{"compound": "gaseous Ta(OEt)4", "system": "name: tetraethoxotantalum", "method": "binary-encounter-Bethe (BEB) theory on Hartree-Fock orbitals with an ωB97M-V threshold", "remark": "not checked against measurements; Hartree-Fock's electronic state may differ from DFT's", "ionization rate constant Kiz for Maxwellian electrons at Te = 2 eV [m³/s]": 9.3e-16, "ionization rate constant Kiz for Maxwellian electrons at Te = 3 eV [m³/s]": 5.6e-15, "ionization rate constant Kiz for Maxwellian electrons at Te = 5 eV [m³/s]": 3.5e-14, "ionization rate constant Kiz for Maxwellian electrons at Te = 10 eV [m³/s]": 1.9e-13}
{"compound": "gaseous 1-C4F8", "system": "name: octafluoro-1-butene", "method": "binary-encounter-Bethe (BEB) theory on Hartree-Fock orbitals with an ωB97M-V threshold", "remark": "not checked against measurements", "ionization rate constant Kiz for Maxwellian electrons at Te = 2 eV [m³/s]": 5.6e-17, "ionization rate constant Kiz for Maxwellian electrons at Te = 3 eV [m³/s]": 5.5e-16, "ionization rate constant Kiz for Maxwellian electrons at Te = 5 eV [m³/s]": 5.2e-15, "ionization rate constant Kiz for Maxwellian electrons at Te = 10 eV [m³/s]": 4.3e-14}
{"compound": "gaseous GeF4(OMe2)", "system": "name: (dimethyl ether)tetrafluorogermanium", "method": "binary-encounter-Bethe (BEB) theory on Hartree-Fock orbitals with an ωB97M-V threshold", "remark": "not checked against measurements", "ionization rate constant Kiz for Maxwellian electrons at Te = 2 eV [m³/s]": 4.5e-17, "ionization rate constant Kiz for Maxwellian electrons at Te = 3 eV [m³/s]": 6.2e-16, "ionization rate constant Kiz for Maxwellian electrons at Te = 5 eV [m³/s]": 6.6e-15, "ionization rate constant Kiz for Maxwellian electrons at Te = 10 eV [m³/s]": 5.3e-14}
{"compound": "gaseous Al(CF3)Cl", "system": "name: chloro(trifluoromethyl)aluminium", "method": "binary-encounter-Bethe (BEB) theory on Hartree-Fock orbitals with an ωB97M-V threshold", "remark": "not checked against measurements", "ionization rate constant Kiz for Maxwellian electrons at Te = 2 eV [m³/s]": 2.2e-16, "ionization rate constant Kiz for Maxwellian electrons at Te = 3 eV [m³/s]": 1.6e-15, "ionization rate constant Kiz for Maxwellian electrons at Te = 5 eV [m³/s]": 1e-14, "ionization rate constant Kiz for Maxwellian electrons at Te = 10 eV [m³/s]": 5.7e-14}
{"compound": "gaseous Rh(Me-amd)(C2H4)2", "system": "name: (N,N'-dimethylacetamidinato)bis(ethylene)rhodium", "method": "binary-encounter-Bethe (BEB) theory on Hartree-Fock orbitals with an ωB97M-V threshold", "remark": "not checked against measurements; Hartree-Fock's electronic state may differ from DFT's", "ionization rate constant Kiz for Maxwellian electrons at Te = 2 eV [m³/s]": 1.2e-15, "ionization rate constant Kiz for Maxwellian electrons at Te = 3 eV [m³/s]": 7.7e-15, "ionization rate constant Kiz for Maxwellian electrons at Te = 5 eV [m³/s]": 4.3e-14, "ionization rate constant Kiz for Maxwellian electrons at Te = 10 eV [m³/s]": 2.1e-13}
{"compound": "gaseous Ti(SH)", "system": "name: (sulfanyl)titanium", "method": "binary-encounter-Bethe (BEB) theory on Hartree-Fock orbitals with an ωB97M-V threshold", "remark": "not checked against measurements; its ionization threshold is unsure; Hartree-Fock's electronic state may differ from DFT's", "ionization rate constant Kiz for Maxwellian electrons at Te = 2 eV [m³/s]": 1.4e-15, "ionization rate constant Kiz for Maxwellian electrons at Te = 3 eV [m³/s]": 6.5e-15, "ionization rate constant Kiz for Maxwellian electrons at Te = 5 eV [m³/s]": 2.7e-14, "ionization rate constant Kiz for Maxwellian electrons at Te = 10 eV [m³/s]": 9.4e-14}
{"compound": "gaseous SiBr(NMe2)", "system": "name: bromo(dimethylamido)silicon", "method": "binary-encounter-Bethe (BEB) theory on Hartree-Fock orbitals with an ωB97M-V threshold", "remark": "not checked against measurements", "ionization rate constant Kiz for Maxwellian electrons at Te = 2 eV [m³/s]": 5.5e-16, "ionization rate constant Kiz for Maxwellian electrons at Te = 3 eV [m³/s]": 4e-15, "ionization rate constant Kiz for Maxwellian electrons at Te = 5 eV [m³/s]": 2.3e-14, "ionization rate constant Kiz for Maxwellian electrons at Te = 10 eV [m³/s]": 1.1e-13}
{"compound": "gaseous RhCp(C2H4)", "system": "name: (cyclopentadienyl)(ethylene)rhodium", "method": "binary-encounter-Bethe (BEB) theory on Hartree-Fock orbitals with an ωB97M-V threshold", "remark": "not checked against measurements; Hartree-Fock's electronic state may differ from DFT's", "ionization rate constant Kiz for Maxwellian electrons at Te = 2 eV [m³/s]": 1.2e-15, "ionization rate constant Kiz for Maxwellian electrons at Te = 3 eV [m³/s]": 6.9e-15, "ionization rate constant Kiz for Maxwellian electrons at Te = 5 eV [m³/s]": 3.5e-14, "ionization rate constant Kiz for Maxwellian electrons at Te = 10 eV [m³/s]": 1.6e-13}
{"compound": "gaseous Mg(thd)2", "system": "name: bis(2,2,6,6-tetramethyl-3,5-heptanedionato)magnesium", "method": "binary-encounter-Bethe (BEB) theory on Hartree-Fock orbitals with an ωB97M-V threshold", "remark": "not checked against measurements", "ionization rate constant Kiz for Maxwellian electrons at Te = 2 eV [m³/s]": 1.2e-15, "ionization rate constant Kiz for Maxwellian electrons at Te = 3 eV [m³/s]": 9.3e-15, "ionization rate constant Kiz for Maxwellian electrons at Te = 5 eV [m³/s]": 6.4e-14, "ionization rate constant Kiz for Maxwellian electrons at Te = 10 eV [m³/s]": 3.7e-13}
{"compound": "gaseous RuCp", "system": "name: (cyclopentadienyl)ruthenium", "method": "binary-encounter-Bethe (BEB) theory on Hartree-Fock orbitals with an ωB97M-V threshold", "remark": "not checked against measurements; Hartree-Fock's electronic state may differ from DFT's", "ionization rate constant Kiz for Maxwellian electrons at Te = 2 eV [m³/s]": 1.7e-15, "ionization rate constant Kiz for Maxwellian electrons at Te = 3 eV [m³/s]": 8.2e-15, "ionization rate constant Kiz for Maxwellian electrons at Te = 5 eV [m³/s]": 3.6e-14, "ionization rate constant Kiz for Maxwellian electrons at Te = 10 eV [m³/s]": 1.5e-13}
{"compound": "gaseous SiF2(NH3)", "system": "name: amminedifluorosilicon", "method": "binary-encounter-Bethe (BEB) theory on Hartree-Fock orbitals with an ωB97M-V threshold", "remark": "not checked against measurements", "ionization rate constant Kiz for Maxwellian electrons at Te = 2 eV [m³/s]": 3e-16, "ionization rate constant Kiz for Maxwellian electrons at Te = 3 eV [m³/s]": 1.8e-15, "ionization rate constant Kiz for Maxwellian electrons at Te = 5 eV [m³/s]": 9.8e-15, "ionization rate constant Kiz for Maxwellian electrons at Te = 10 eV [m³/s]": 4.8e-14}
{"compound": "gaseous SiMe(SiH3)", "system": "name: methyl(silyl)silicon", "method": "binary-encounter-Bethe (BEB) theory on Hartree-Fock orbitals with an ωB97M-V threshold", "remark": "not checked against measurements", "ionization rate constant Kiz for Maxwellian electrons at Te = 2 eV [m³/s]": 7.4e-16, "ionization rate constant Kiz for Maxwellian electrons at Te = 3 eV [m³/s]": 4.4e-15, "ionization rate constant Kiz for Maxwellian electrons at Te = 5 eV [m³/s]": 2.3e-14, "ionization rate constant Kiz for Maxwellian electrons at Te = 10 eV [m³/s]": 9.8e-14}
{"compound": "gaseous In(acac)", "system": "name: (acetylacetonato)indium", "method": "binary-encounter-Bethe (BEB) theory on Hartree-Fock orbitals with an ωB97M-V threshold", "remark": "not checked against measurements", "ionization rate constant Kiz for Maxwellian electrons at Te = 2 eV [m³/s]": 6.6e-16, "ionization rate constant Kiz for Maxwellian electrons at Te = 3 eV [m³/s]": 4.3e-15, "ionization rate constant Kiz for Maxwellian electrons at Te = 5 eV [m³/s]": 2.4e-14, "ionization rate constant Kiz for Maxwellian electrons at Te = 10 eV [m³/s]": 1.2e-13}
{"compound": "gaseous AlI", "system": "name: aluminium monoiodide", "method": "binary-encounter-Bethe (BEB) theory on Hartree-Fock orbitals with an ωB97M-V threshold", "remark": "not checked against measurements", "ionization rate constant Kiz for Maxwellian electrons at Te = 2 eV [m³/s]": 7.8e-16, "ionization rate constant Kiz for Maxwellian electrons at Te = 3 eV [m³/s]": 4.9e-15, "ionization rate constant Kiz for Maxwellian electrons at Te = 5 eV [m³/s]": 2.5e-14, "ionization rate constant Kiz for Maxwellian electrons at Te = 10 eV [m³/s]": 9.5e-14}
{"compound": "gaseous SnF(NH2)3", "system": "name: triamidofluorotin", "method": "binary-encounter-Bethe (BEB) theory on Hartree-Fock orbitals with an ωB97M-V threshold", "remark": "not checked against measurements", "ionization rate constant Kiz for Maxwellian electrons at Te = 2 eV [m³/s]": 2.3e-16, "ionization rate constant Kiz for Maxwellian electrons at Te = 3 eV [m³/s]": 2e-15, "ionization rate constant Kiz for Maxwellian electrons at Te = 5 eV [m³/s]": 1.3e-14, "ionization rate constant Kiz for Maxwellian electrons at Te = 10 eV [m³/s]": 7.3e-14}
{"compound": "gaseous GeMe3(NEt2)", "system": "name: (diethylamino)trimethylgermane", "method": "binary-encounter-Bethe (BEB) theory on Hartree-Fock orbitals with an ωB97M-V threshold", "remark": "not checked against measurements", "ionization rate constant Kiz for Maxwellian electrons at Te = 2 eV [m³/s]": 7.5e-16, "ionization rate constant Kiz for Maxwellian electrons at Te = 3 eV [m³/s]": 5.1e-15, "ionization rate constant Kiz for Maxwellian electrons at Te = 5 eV [m³/s]": 3.2e-14, "ionization rate constant Kiz for Maxwellian electrons at Te = 10 eV [m³/s]": 1.7e-13}
{"compound": "gaseous TaHCl3", "system": "name: trichlorohydridotantalum", "method": "binary-encounter-Bethe (BEB) theory on Hartree-Fock orbitals with an ωB97M-V threshold", "remark": "not checked against measurements; Hartree-Fock's electronic state may differ from DFT's", "ionization rate constant Kiz for Maxwellian electrons at Te = 2 eV [m³/s]": 3.3e-16, "ionization rate constant Kiz for Maxwellian electrons at Te = 3 eV [m³/s]": 2.5e-15, "ionization rate constant Kiz for Maxwellian electrons at Te = 5 eV [m³/s]": 1.7e-14, "ionization rate constant Kiz for Maxwellian electrons at Te = 10 eV [m³/s]": 9.3e-14}
{"compound": "gaseous Zn(dmae)", "system": "name: (2-dimethylaminoethoxo)zinc", "method": "binary-encounter-Bethe (BEB) theory on Hartree-Fock orbitals with an ωB97M-V threshold", "remark": "not checked against measurements", "ionization rate constant Kiz for Maxwellian electrons at Te = 2 eV [m³/s]": 8.3e-16, "ionization rate constant Kiz for Maxwellian electrons at Te = 3 eV [m³/s]": 4.5e-15, "ionization rate constant Kiz for Maxwellian electrons at Te = 5 eV [m³/s]": 2.3e-14, "ionization rate constant Kiz for Maxwellian electrons at Te = 10 eV [m³/s]": 1.1e-13}
{"compound": "gaseous GeEt3Cl", "system": "name: chlorotriethylgermane", "method": "binary-encounter-Bethe (BEB) theory on Hartree-Fock orbitals with an ωB97M-V threshold", "remark": "not checked against measurements", "ionization rate constant Kiz for Maxwellian electrons at Te = 2 eV [m³/s]": 4.7e-16, "ionization rate constant Kiz for Maxwellian electrons at Te = 3 eV [m³/s]": 4.1e-15, "ionization rate constant Kiz for Maxwellian electrons at Te = 5 eV [m³/s]": 2.8e-14, "ionization rate constant Kiz for Maxwellian electrons at Te = 10 eV [m³/s]": 1.6e-13}
{"compound": "gaseous BeS", "system": "name: beryllium monosulfide", "method": "binary-encounter-Bethe (BEB) theory on Hartree-Fock orbitals with an ωB97M-V threshold", "remark": "not checked against measurements", "ionization rate constant Kiz for Maxwellian electrons at Te = 2 eV [m³/s]": 6.4e-16, "ionization rate constant Kiz for Maxwellian electrons at Te = 3 eV [m³/s]": 4e-15, "ionization rate constant Kiz for Maxwellian electrons at Te = 5 eV [m³/s]": 1.9e-14, "ionization rate constant Kiz for Maxwellian electrons at Te = 10 eV [m³/s]": 7.4e-14}
{"compound": "gaseous CH2CN", "system": "name: cyanomethyl radical", "method": "binary-encounter-Bethe (BEB) theory on Hartree-Fock orbitals with an ωB97M-V threshold", "remark": "not checked against measurements", "ionization rate constant Kiz for Maxwellian electrons at Te = 2 eV [m³/s]": 7.5e-17, "ionization rate constant Kiz for Maxwellian electrons at Te = 3 eV [m³/s]": 7.1e-16, "ionization rate constant Kiz for Maxwellian electrons at Te = 5 eV [m³/s]": 5.4e-15, "ionization rate constant Kiz for Maxwellian electrons at Te = 10 eV [m³/s]": 3.2e-14}
{"compound": "gaseous FeH2(CO)", "system": "name: carbonyldihydridoiron", "method": "binary-encounter-Bethe (BEB) theory on Hartree-Fock orbitals with an ωB97M-V threshold", "remark": "not checked against measurements; Hartree-Fock's electronic state may differ from DFT's; a ground state's spin is unsure", "ionization rate constant Kiz for Maxwellian electrons at Te = 2 eV [m³/s]": 2.7e-16, "ionization rate constant Kiz for Maxwellian electrons at Te = 3 eV [m³/s]": 1.9e-15, "ionization rate constant Kiz for Maxwellian electrons at Te = 5 eV [m³/s]": 1e-14, "ionization rate constant Kiz for Maxwellian electrons at Te = 10 eV [m³/s]": 4.9e-14}
{"compound": "gaseous Mo(MeCp)(CO)2", "system": "name: dicarbonyl(methylcyclopentadienyl)molybdenum", "method": "binary-encounter-Bethe (BEB) theory on Hartree-Fock orbitals with an ωB97M-V threshold", "remark": "not checked against measurements; its ionization threshold is unsure; Hartree-Fock's electronic state may differ from DFT's", "ionization rate constant Kiz for Maxwellian electrons at Te = 2 eV [m³/s]": 1.2e-15, "ionization rate constant Kiz for Maxwellian electrons at Te = 3 eV [m³/s]": 7e-15, "ionization rate constant Kiz for Maxwellian electrons at Te = 5 eV [m³/s]": 3.6e-14, "ionization rate constant Kiz for Maxwellian electrons at Te = 10 eV [m³/s]": 1.7e-13}
{"compound": "gaseous WCl2(OH)", "system": "name: dichloro(hydroxo)tungsten", "method": "binary-encounter-Bethe (BEB) theory on Hartree-Fock orbitals with an ωB97M-V threshold", "remark": "not checked against measurements; Hartree-Fock's electronic state may differ from DFT's", "ionization rate constant Kiz for Maxwellian electrons at Te = 2 eV [m³/s]": 3e-16, "ionization rate constant Kiz for Maxwellian electrons at Te = 3 eV [m³/s]": 2.4e-15, "ionization rate constant Kiz for Maxwellian electrons at Te = 5 eV [m³/s]": 1.6e-14, "ionization rate constant Kiz for Maxwellian electrons at Te = 10 eV [m³/s]": 8.5e-14}
{"compound": "gaseous MoF4Cl", "system": "name: chlorotetrafluoromolybdenum", "method": "binary-encounter-Bethe (BEB) theory on Hartree-Fock orbitals with an ωB97M-V threshold", "remark": "not checked against measurements; Hartree-Fock's electronic state may differ from DFT's", "ionization rate constant Kiz for Maxwellian electrons at Te = 2 eV [m³/s]": 5.6e-17, "ionization rate constant Kiz for Maxwellian electrons at Te = 3 eV [m³/s]": 6.1e-16, "ionization rate constant Kiz for Maxwellian electrons at Te = 5 eV [m³/s]": 5.7e-15, "ionization rate constant Kiz for Maxwellian electrons at Te = 10 eV [m³/s]": 4.2e-14}
{"compound": "gaseous SnI", "system": "name: tin monoiodide", "method": "binary-encounter-Bethe (BEB) theory on Hartree-Fock orbitals with an ωB97M-V threshold", "remark": "not checked against measurements", "ionization rate constant Kiz for Maxwellian electrons at Te = 2 eV [m³/s]": 1.3e-15, "ionization rate constant Kiz for Maxwellian electrons at Te = 3 eV [m³/s]": 6.8e-15, "ionization rate constant Kiz for Maxwellian electrons at Te = 5 eV [m³/s]": 3e-14, "ionization rate constant Kiz for Maxwellian electrons at Te = 10 eV [m³/s]": 1.1e-13}
{"compound": "gaseous RhCp(CO)2", "system": "name: dicarbonyl(cyclopentadienyl)rhodium", "method": "binary-encounter-Bethe (BEB) theory on Hartree-Fock orbitals with an ωB97M-V threshold", "remark": "not checked against measurements; Hartree-Fock's electronic state may differ from DFT's", "ionization rate constant Kiz for Maxwellian electrons at Te = 2 eV [m³/s]": 7.7e-16, "ionization rate constant Kiz for Maxwellian electrons at Te = 3 eV [m³/s]": 4.7e-15, "ionization rate constant Kiz for Maxwellian electrons at Te = 5 eV [m³/s]": 2.7e-14, "ionization rate constant Kiz for Maxwellian electrons at Te = 10 eV [m³/s]": 1.3e-13}
{"compound": "gaseous CoCp(CO)", "system": "name: carbonyl(cyclopentadienyl)cobalt", "method": "binary-encounter-Bethe (BEB) theory on Hartree-Fock orbitals with an ωB97M-V threshold", "remark": "not checked against measurements; Hartree-Fock's electronic state may differ from DFT's", "ionization rate constant Kiz for Maxwellian electrons at Te = 2 eV [m³/s]": 6.3e-16, "ionization rate constant Kiz for Maxwellian electrons at Te = 3 eV [m³/s]": 3.8e-15, "ionization rate constant Kiz for Maxwellian electrons at Te = 5 eV [m³/s]": 2.1e-14, "ionization rate constant Kiz for Maxwellian electrons at Te = 10 eV [m³/s]": 1e-13}
{"compound": "gaseous ZrCl2I", "system": "name: dichloroiodozirconium", "method": "binary-encounter-Bethe (BEB) theory on Hartree-Fock orbitals with an ωB97M-V threshold", "remark": "not checked against measurements; Hartree-Fock's electronic state may differ from DFT's", "ionization rate constant Kiz for Maxwellian electrons at Te = 2 eV [m³/s]": 5.7e-16, "ionization rate constant Kiz for Maxwellian electrons at Te = 3 eV [m³/s]": 4.2e-15, "ionization rate constant Kiz for Maxwellian electrons at Te = 5 eV [m³/s]": 2.5e-14, "ionization rate constant Kiz for Maxwellian electrons at Te = 10 eV [m³/s]": 1.2e-13}
{"compound": "gaseous TiF2(NMe2)2", "system": "name: bis(dimethylamido)difluorotitanium", "method": "binary-encounter-Bethe (BEB) theory on Hartree-Fock orbitals with an ωB97M-V threshold", "remark": "not checked against measurements; Hartree-Fock's electronic state may differ from DFT's", "ionization rate constant Kiz for Maxwellian electrons at Te = 2 eV [m³/s]": 4.1e-16, "ionization rate constant Kiz for Maxwellian electrons at Te = 3 eV [m³/s]": 3e-15, "ionization rate constant Kiz for Maxwellian electrons at Te = 5 eV [m³/s]": 2e-14, "ionization rate constant Kiz for Maxwellian electrons at Te = 10 eV [m³/s]": 1.1e-13}
{"compound": "gaseous ZnEt(NEtMe)", "system": "name: ethyl(ethylmethylamido)zinc", "method": "binary-encounter-Bethe (BEB) theory on Hartree-Fock orbitals with an ωB97M-V threshold", "remark": "not checked against measurements", "ionization rate constant Kiz for Maxwellian electrons at Te = 2 eV [m³/s]": 7.7e-16, "ionization rate constant Kiz for Maxwellian electrons at Te = 3 eV [m³/s]": 4.7e-15, "ionization rate constant Kiz for Maxwellian electrons at Te = 5 eV [m³/s]": 2.6e-14, "ionization rate constant Kiz for Maxwellian electrons at Te = 10 eV [m³/s]": 1.3e-13}
{"compound": "gaseous CHF2CF2", "system": "name: 1,1,2,2-tetrafluoroethyl radical", "method": "binary-encounter-Bethe (BEB) theory on Hartree-Fock orbitals with an ωB97M-V threshold", "remark": "not checked against measurements", "ionization rate constant Kiz for Maxwellian electrons at Te = 2 eV [m³/s]": 3.8e-17, "ionization rate constant Kiz for Maxwellian electrons at Te = 3 eV [m³/s]": 3.5e-16, "ionization rate constant Kiz for Maxwellian electrons at Te = 5 eV [m³/s]": 3.2e-15, "ionization rate constant Kiz for Maxwellian electrons at Te = 10 eV [m³/s]": 2.5e-14}